{"compound": "BaAgCuAlSe4", "space_group": "I-4", "system": "wavelength: 1064, thickness: 10", "method": "r2SCAN+rVV10", "α_sol (flat surface) [%]": 78, "visible light transmittance of a film 10 nm thick [%]": 74}